Simulation summary

Compound, Case, Method, Remark, Segregation energy relative to a substitutional site in bulk Al3Sc (negative = favorable segregation) [eV]
Ti on the Al sublattice at the Σ5 (210)[001] symmetric tilt GB of Cu3Au-type Al3Sc, "solute replacing Al at 1.9 Å from the GB plane, coverage of 1 atom per 1.12 nm²", r2SCAN, not checked against measurements, -0.51